First-principles data

Sn3SiO8 (Immm) by r²SCAN (remark: doubtful) → formation energy referenced to the P42/mnm phases of SnO$_{2}$ and SiO$_{2}$ 94.96 meV atom⁻¹